DFT results

1. W(110) (clean surface), surface W atom (bonded to 10 W, and to Cl and Ti of the adsorbate; 0.1 Å above the adsorbate-free surface's top heavy atom; one of 3 alike) beside the adsorbed product of the step TiCl4 → TiCl3* + Cl*, surface concentration Γ = 0.88 nm⁻²: PBEsol ΔSCF on r2SCAN+rVV10 geometries (remark: its lab check passed, but had no case like this; the product may have lower forms) core-level W 4f7/2 binding energy (from the Fermi level, calibrated to one measured line) 31.31 eV, core-level W 4f7/2 binding-energy shift (relative to the substrate's own line) -0.08 eV